Within G0W0@ωB97X-D3(BJ)//ωB97X-D3(BJ), gaseous B(NCO)3 (name: tris(isocyanato)borane) is found to have an ionisation energy of occupied level 1, counted from the highest, degenerate levels grouped of 11.8 eV, an ionisation energy of occupied level 2, counted from the highest, degenerate levels grouped of 12.5 eV, an ionisation energy of occupied level 3, counted from the highest, degenerate levels grouped of 13.5 eV, an ionisation energy of occupied level 4, counted from the highest, degenerate levels grouped of 16.6 eV, an ionisation energy of occupied level 5, counted from the highest, degenerate levels grouped of 17.0 eV and an ionisation energy of occupied level 6, counted from the highest, degenerate levels grouped of 18.0 eV. gaseous InMe2(NEtMe) (name: (ethylmethylamido)dimethylindium) was studied in G0W0@ωB97X-D3(BJ)//ωB97X-D3(BJ), where its ionisation energy of occupied level 1, counted from the highest, degenerate levels grouped equals 7.7 eV. Within G0W0@ωB97X-D3(BJ)//ωB97X-D3(BJ), gaseous BiH2 (name: bismuth dihydride) (remark: not checked against measurements) is found to have an ionisation energy of occupied level 1, counted from the highest, degenerate levels grouped of 8.4 eV, an ionisation energy of occupied level 2, counted from the highest, degenerate levels grouped of 10.3 eV, an ionisation energy of occupied level 3, counted from the highest, degenerate levels grouped of 10.6 eV, an ionisation energy of occupied level 4, counted from the highest, degenerate levels grouped of 11.7 eV, an ionisation energy of occupied level 5, counted from the highest, degenerate levels grouped of 18.6 eV and an ionisation energy of occupied level 6, counted from the highest, degenerate levels grouped of 19.4 eV. gaseous Te(iPr)F (name: fluoro(isopropyl)tellurium) was studied in G0W0@ωB97X-D3(BJ)//ωB97X-D3(BJ), where its ionisation energy of occupied level 1, counted from the highest, degenerate levels grouped equals 8.2 eV. gaseous TaH2Cl2 (name: dichlorodihydridotantalum) was studied in G0W0@ωB97X-D3(BJ)//ωB97X-D3(BJ) (remark: not checked against measurements), where its ionisation energy of occupied level 1, counted from the highest, degenerate levels grouped equals 7.8 eV, its ionisation energy of occupied level 2, counted from the highest, degenerate levels grouped equals 11.5 eV, its ionisation energy of occupied level 3, counted from the highest, degenerate levels grouped equals 12.0 eV, its ionisation energy of occupied level 4, counted from the highest, degenerate levels grouped equals 12.3 eV, its ionisation energy of occupied level 5, counted from the highest, degenerate levels grouped equals 12.8 eV and its ionisation energy of occupied level 6, counted from the highest, degenerate levels grouped equals 13.1 eV. Within G0W0@ωB97X-D3(BJ)//ωB97X-D3(BJ), gaseous Fe(CO)4(NCMe) (name: (acetonitrile)tetracarbonyliron) (remark: not checked against measurements) is found to have an ionisation energy of occupied level 1, counted from the highest, degenerate levels grouped of 7.2 eV, an ionisation energy of occupied level 2, counted from the highest, degenerate levels grouped of 8.4 eV, an ionisation energy of occupied level 3, counted from the highest, degenerate levels grouped of 13.4 eV, an ionisation energy of occupied level 4, counted from the highest, degenerate levels grouped of 14.1 eV, an ionisation energy of occupied level 5, counted from the highest, degenerate levels grouped of 14.5 eV and an ionisation energy of occupied level 6, counted from the highest, degenerate levels grouped of 15.0 eV. gaseous SbH2(NMe2) (name: (dimethylamido)dihydridoantimony) was studied in G0W0@ωB97X-D3(BJ)//ωB97X-D3(BJ), where its ionisation energy of occupied level 1, counted from the highest, degenerate levels grouped equals 8.6 eV. gaseous ZrF4(NH3) (name: amminetetrafluorozirconium) was studied in G0W0@ωB97X-D3(BJ)//ωB97X-D3(BJ) (remark: not checked against measurements), where its ionisation energy of occupied level 1, counted from the highest, degenerate levels grouped equals 13.3 eV, its ionisation energy of occupied level 2, counted from the highest, degenerate levels grouped equals 14.1 eV, its ionisation energy of occupied level 3, counted from the highest, degenerate levels grouped equals 14.5 eV, its ionisation energy of occupied level 4, counted from the highest, degenerate levels grouped equals 15.3 eV, its ionisation energy of occupied level 5, counted from the highest, degenerate levels grouped equals 15.7 eV and its ionisation energy of occupied level 6, counted from the highest, degenerate levels grouped equals 18.7 eV. Within G0W0@ωB97X-D3(BJ)//ωB97X-D3(BJ), gaseous NbO(NH2)2 (name: diamidooxoniobium) (remark: not checked against measurements) is found to have an ionisation energy of occupied level 1, counted from the highest, degenerate levels grouped of 7.3 eV, an ionisation energy of occupied level 2, counted from the highest, degenerate levels grouped of 10.0 eV, an ionisation energy of occupied level 3, counted from the highest, degenerate levels grouped of 10.6 eV, an ionisation energy of occupied level 4, counted from the highest, degenerate levels grouped of 11.1 eV, an ionisation energy of occupied level 5, counted from the highest, degenerate levels grouped of 11.8 eV and an ionisation energy of occupied level 6, counted from the highest, degenerate levels grouped of 11.8 eV. gaseous PtF3 (name: platinum trifluoride) was studied in G0W0@ωB97X-D3(BJ)//ωB97X-D3(BJ) (remark: not checked against measurements), where its ionisation energy of occupied level 1, counted from the highest, degenerate levels grouped equals 11.8 eV, its ionisation energy of occupied level 2, counted from the highest, degenerate levels grouped equals 12.1 eV, its ionisation energy of occupied level 3, counted from the highest, degenerate levels grouped equals 12.6 eV, its ionisation energy of occupied level 4, counted from the highest, degenerate levels grouped equals 12.6 eV, its ionisation energy of occupied level 5, counted from the highest, degenerate levels grouped equals 12.8 eV and its ionisation energy of occupied level 6, counted from the highest, degenerate levels grouped equals 13.0 eV. Within G0W0@ωB97X-D3(BJ)//ωB97X-D3(BJ), gaseous SiMe2(NHtBu) (name: (tert-butylamido)dimethylsilicon) (remark: not checked against measurements) is found to have an ionisation energy of occupied level 1, counted from the highest, degenerate levels grouped of 6.9 eV, an ionisation energy of occupied level 2, counted from the highest, degenerate levels grouped of 9.0 eV, an ionisation energy of occupied level 3, counted from the highest, degenerate levels grouped of 9.7 eV, an ionisation energy of occupied level 4, counted from the highest, degenerate levels grouped of 10.8 eV, an ionisation energy of occupied level 5, counted from the highest, degenerate levels grouped of 11.0 eV and an ionisation energy of occupied level 6, counted from the highest, degenerate levels grouped of 11.4 eV. gaseous Ta(SH)3 (name: tris(sulfanyl)tantalum) was studied in G0W0@ωB97X-D3(BJ)//ωB97X-D3(BJ) (remark: not checked against measurements; a ground state's spin is unsure), where its ionisation energy of occupied level 1, counted from the highest, degenerate levels grouped equals 7.5 eV, its ionisation energy of occupied level 2, counted from the highest, degenerate levels grouped equals 9.9 eV, its ionisation energy of occupied level 3, counted from the highest, degenerate levels grouped equals 10.7 eV, its ionisation energy of occupied level 4, counted from the highest, degenerate levels grouped equals 11.7 eV, its ionisation energy of occupied level 5, counted from the highest, degenerate levels grouped equals 12.3 eV and its ionisation energy of occupied level 6, counted from the highest, degenerate levels grouped equals 14.5 eV. gaseous As(OMe) (name: methoxoarsenic) was studied in G0W0@ωB97X-D3(BJ)//ωB97X-D3(BJ) (remark: not checked against measurements), where its ionisation energy of occupied level 1, counted from the highest, degenerate levels grouped equals 8.4 eV, its ionisation energy of occupied level 2, counted from the highest, degenerate levels grouped equals 8.9 eV, its ionisation energy of occupied level 3, counted from the highest, degenerate levels grouped equals 11.1 eV, its ionisation energy of occupied level 4, counted from the highest, degenerate levels grouped equals 11.5 eV, its ionisation energy of occupied level 5, counted from the highest, degenerate levels grouped equals 12.0 eV and its ionisation energy of occupied level 6, counted from the highest, degenerate levels grouped equals 14.1 eV. Within G0W0@ωB97X-D3(BJ)//ωB97X-D3(BJ), gaseous YCl2(NEt2) (name: dichloro(diethylamido)yttrium) (remark: not checked against measurements) is found to have an ionisation energy of occupied level 1, counted from the highest, degenerate levels grouped of 8.4 eV, an ionisation energy of occupied level 2, counted from the highest, degenerate levels grouped of 10.6 eV, an ionisation energy of occupied level 3, counted from the highest, degenerate levels grouped of 11.0 eV, an ionisation energy of occupied level 4, counted from the highest, degenerate levels grouped of 11.2 eV, an ionisation energy of occupied level 5, counted from the highest, degenerate levels grouped of 11.3 eV and an ionisation energy of occupied level 6, counted from the highest, degenerate levels grouped of 11.6 eV. gaseous Cd(OH)2 (name: dihydroxocadmium) was studied in G0W0@ωB97X-D3(BJ)//ωB97X-D3(BJ), where its ionisation energy of occupied level 1, counted from the highest, degenerate levels grouped equals 10.8 eV. gaseous SiFBrI (name: bromofluoroiodosilyl radical) was studied in G0W0@ωB97X-D3(BJ)//ωB97X-D3(BJ) (remark: not checked against measurements), where its ionisation energy of occupied level 1, counted from the highest, degenerate levels grouped equals 9.1 eV, its ionisation energy of occupied level 2, counted from the highest, degenerate levels grouped equals 10.4 eV, its ionisation energy of occupied level 3, counted from the highest, degenerate levels grouped equals 10.7 eV, its ionisation energy of occupied level 4, counted from the highest, degenerate levels grouped equals 11.7 eV, its ionisation energy of occupied level 5, counted from the highest, degenerate levels grouped equals 12.1 eV and its ionisation energy of occupied level 6, counted from the highest, degenerate levels grouped equals 12.4 eV. Within G0W0@ωB97X-D3(BJ)//ωB97X-D3(BJ), gaseous GaH3(NCMe) (name: (acetonitrile)trihydridogallium) is found to have an ionisation energy of occupied level 1, counted from the highest, degenerate levels grouped of 9.9 eV. gaseous InMe(NHtBu) (name: (tert-butylamido)(methyl)indium) was studied in G0W0@ωB97X-D3(BJ)//ωB97X-D3(BJ) (remark: not checked against measurements), where its ionisation energy of occupied level 1, counted from the highest, degenerate levels grouped equals 7.1 eV, its ionisation energy of occupied level 2, counted from the highest, degenerate levels grouped equals 8.2 eV, its ionisation energy of occupied level 3, counted from the highest, degenerate levels grouped equals 9.7 eV, its ionisation energy of occupied level 4, counted from the highest, degenerate levels grouped equals 10.3 eV, its ionisation energy of occupied level 5, counted from the highest, degenerate levels grouped equals 11.7 eV and its ionisation energy of occupied level 6, counted from the highest, degenerate levels grouped equals 11.9 eV. Within G0W0@ωB97X-D3(BJ)//ωB97X-D3(BJ), gaseous InF(NH2) (name: amidofluoroindium) (remark: not checked against measurements) is found to have an ionisation energy of occupied level 1, counted from the highest, degenerate levels grouped of 8.9 eV, an ionisation energy of occupied level 2, counted from the highest, degenerate levels grouped of 10.0 eV, an ionisation energy of occupied level 3, counted from the highest, degenerate levels grouped of 10.6 eV, an ionisation energy of occupied level 4, counted from the highest, degenerate levels grouped of 12.5 eV, an ionisation energy of occupied level 5, counted from the highest, degenerate levels grouped of 12.9 eV and an ionisation energy of occupied level 6, counted from the highest, degenerate levels grouped of 13.3 eV. gaseous RuH2(PF3)4 (name: dihydridotetrakis(trifluorophosphine)ruthenium) was studied in G0W0@ωB97X-D3(BJ)//ωB97X-D3(BJ) (remark: not checked against measurements), where its ionisation energy of occupied level 1, counted from the highest, degenerate levels grouped equals 10.5 eV, its ionisation energy of occupied level 2, counted from the highest, degenerate levels grouped equals 10.9 eV, its ionisation energy of occupied level 3, counted from the highest, degenerate levels grouped equals 11.2 eV, its ionisation energy of occupied level 4, counted from the highest, degenerate levels grouped equals 12.8 eV, its ionisation energy of occupied level 5, counted from the highest, degenerate levels grouped equals 14.2 eV and its ionisation energy of occupied level 6, counted from the highest, degenerate levels grouped equals 14.9 eV. gaseous NiCl2(cod) (name: dichloro(1,5-cyclooctadiene)nickel) was studied in G0W0@ωB97X-D3(BJ)//ωB97X-D3(BJ) (remark: not checked against measurements), where its ionisation energy of occupied level 1, counted from the highest, degenerate levels grouped equals 9.6 eV, its ionisation energy of occupied level 2, counted from the highest, degenerate levels grouped equals 9.9 eV, its ionisation energy of occupied level 3, counted from the highest, degenerate levels grouped equals 10.1 eV, its ionisation energy of occupied level 4, counted from the highest, degenerate levels grouped equals 10.3 eV, its ionisation energy of occupied level 5, counted from the highest, degenerate levels grouped equals 10.5 eV and its ionisation energy of occupied level 6, counted from the highest, degenerate levels grouped equals 10.8 eV. Within G0W0@ωB97X-D3(BJ)//ωB97X-D3(BJ), gaseous Ge(OH)(iPr-amd) (name: (N,N'-diisopropylacetamidinato)(hydroxo)germanium) is found to have an ionisation energy of occupied level 1, counted from the highest, degenerate levels grouped of 8.2 eV, an ionisation energy of occupied level 2, counted from the highest, degenerate levels grouped of 8.3 eV, an ionisation energy of occupied level 3, counted from the highest, degenerate levels grouped of 10.2 eV, an ionisation energy of occupied level 4, counted from the highest, degenerate levels grouped of 10.6 eV, an ionisation energy of occupied level 5, counted from the highest, degenerate levels grouped of 11.6 eV and an ionisation energy of occupied level 6, counted from the highest, degenerate levels grouped of 11.8 eV. gaseous SiCl(NH3) (name: amminechlorosilicon) was studied in G0W0@ωB97X-D3(BJ)//ωB97X-D3(BJ) (remark: not checked against measurements), where its ionisation energy of occupied level 1, counted from the highest, degenerate levels grouped equals 6.4 eV, its ionisation energy of occupied level 2, counted from the highest, degenerate levels grouped equals 9.2 eV, its ionisation energy of occupied level 3, counted from the highest, degenerate levels grouped equals 9.8 eV, its ionisation energy of occupied level 4, counted from the highest, degenerate levels grouped equals 11.2 eV, its ionisation energy of occupied level 5, counted from the highest, degenerate levels grouped equals 11.5 eV and its ionisation energy of occupied level 6, counted from the highest, degenerate levels grouped equals 13.2 eV. gaseous BiF2 (name: bismuth difluoride) was studied in G0W0@ωB97X-D3(BJ)//ωB97X-D3(BJ) (remark: not checked against measurements), where its ionisation energy of occupied level 1, counted from the highest, degenerate levels grouped equals 8.7 eV, its ionisation energy of occupied level 2, counted from the highest, degenerate levels grouped equals 12.9 eV, its ionisation energy of occupied level 3, counted from the highest, degenerate levels grouped equals 13.3 eV, its ionisation energy of occupied level 4, counted from the highest, degenerate levels grouped equals 13.7 eV, its ionisation energy of occupied level 5, counted from the highest, degenerate levels grouped equals 14.1 eV and its ionisation energy of occupied level 6, counted from the highest, degenerate levels grouped equals 14.1 eV. Within G0W0@ωB97X-D3(BJ)//ωB97X-D3(BJ), gaseous SeF2 (name: selenium difluoride) is found to have an ionisation energy of occupied level 1, counted from the highest, degenerate levels grouped of 10.0 eV, an ionisation energy of occupied level 2, counted from the highest, degenerate levels grouped of 15.1 eV, an ionisation energy of occupied level 3, counted from the highest, degenerate levels grouped of 15.4 eV, an ionisation energy of occupied level 4, counted from the highest, degenerate levels grouped of 15.8 eV, an ionisation energy of occupied level 5, counted from the highest, degenerate levels grouped of 16.8 eV and an ionisation energy of occupied level 6, counted from the highest, degenerate levels grouped of 17.1 eV. Within G0W0@ωB97X-D3(BJ)//ωB97X-D3(BJ), gaseous [NbF5]2 (name: niobium pentafluoride dimer) (remark: not checked against measurements) is found to have an ionisation energy of occupied level 1, counted from the highest, degenerate levels grouped of 15.4 eV, an ionisation energy of occupied level 2, counted from the highest, degenerate levels grouped of 15.7 eV, an ionisation energy of occupied level 3, counted from the highest, degenerate levels grouped of 16.0 eV, an ionisation energy of occupied level 4, counted from the highest, degenerate levels grouped of 16.5 eV, an ionisation energy of occupied level 5, counted from the highest, degenerate levels grouped of 16.8 eV and an ionisation energy of occupied level 6, counted from the highest, degenerate levels grouped of 17.4 eV. Within G0W0@ωB97X-D3(BJ)//ωB97X-D3(BJ), gaseous SnCl3(NEtMe) (name: trichloro(ethylmethylamido)tin) is found to have an ionisation energy of occupied level 1, counted from the highest, degenerate levels grouped of 9.3 eV. gaseous TaCl4(O2CH) (name: tetrachloro(formato)tantalum) was studied in G0W0@ωB97X-D3(BJ)//ωB97X-D3(BJ) (remark: not checked against measurements), where its ionisation energy of occupied level 1, counted from the highest, degenerate levels grouped equals 11.4 eV, its ionisation energy of occupied level 2, counted from the highest, degenerate levels grouped equals 11.7 eV, its ionisation energy of occupied level 3, counted from the highest, degenerate levels grouped equals 11.8 eV, its ionisation energy of occupied level 4, counted from the highest, degenerate levels grouped equals 12.3 eV, its ionisation energy of occupied level 5, counted from the highest, degenerate levels grouped equals 12.5 eV and its ionisation energy of occupied level 6, counted from the highest, degenerate levels grouped equals 12.7 eV. gaseous RhF(CO)3 (name: tricarbonylfluororhodium) was studied in G0W0@ωB97X-D3(BJ)//ωB97X-D3(BJ) (remark: not checked against measurements), where its ionisation energy of occupied level 1, counted from the highest, degenerate levels grouped equals 9.1 eV, its ionisation energy of occupied level 2, counted from the highest, degenerate levels grouped equals 9.7 eV, its ionisation energy of occupied level 3, counted from the highest, degenerate levels grouped equals 10.4 eV, its ionisation energy of occupied level 4, counted from the highest, degenerate levels grouped equals 10.6 eV, its ionisation energy of occupied level 5, counted from the highest, degenerate levels grouped equals 12.6 eV and its ionisation energy of occupied level 6, counted from the highest, degenerate levels grouped equals 12.8 eV. gaseous Nb(tBu)F4 (name: (tert-butyl)tetrafluoroniobium) was studied in G0W0@ωB97X-D3(BJ)//ωB97X-D3(BJ) (remark: not checked against measurements), where its ionisation energy of occupied level 1, counted from the highest, degenerate levels grouped equals 10.2 eV, its ionisation energy of occupied level 2, counted from the highest, degenerate levels grouped equals 12.6 eV, its ionisation energy of occupied level 3, counted from the highest, degenerate levels grouped equals 13.8 eV, its ionisation energy of occupied level 4, counted from the highest, degenerate levels grouped equals 14.0 eV, its ionisation energy of occupied level 5, counted from the highest, degenerate levels grouped equals 14.2 eV and its ionisation energy of occupied level 6, counted from the highest, degenerate levels grouped equals 14.6 eV. Within G0W0@ωB97X-D3(BJ)//ωB97X-D3(BJ), gaseous Ag(Me-amd) (name: (N,N'-dimethylacetamidinato)silver) (remark: not checked against measurements) is found to have an ionisation energy of occupied level 1, counted from the highest, degenerate levels grouped of 7.0 eV, an ionisation energy of occupied level 2, counted from the highest, degenerate levels grouped of 8.5 eV, an ionisation energy of occupied level 3, counted from the highest, degenerate levels grouped of 9.2 eV, an ionisation energy of occupied level 4, counted from the highest, degenerate levels grouped of 10.4 eV, an ionisation energy of occupied level 5, counted from the highest, degenerate levels grouped of 11.6 eV and an ionisation energy of occupied level 6, counted from the highest, degenerate levels grouped of 11.8 eV. Within G0W0@ωB97X-D3(BJ)//ωB97X-D3(BJ), gaseous BaMe (name: methylbarium) (remark: not checked against measurements) is found to have an ionisation energy of occupied level 1, counted from the highest, degenerate levels grouped of 4.8 eV, an ionisation energy of occupied level 2, counted from the highest, degenerate levels grouped of 7.4 eV, an ionisation energy of occupied level 3, counted from the highest, degenerate levels grouped of 11.9 eV and an ionisation energy of occupied level 4, counted from the highest, degenerate levels grouped of 19.7 eV.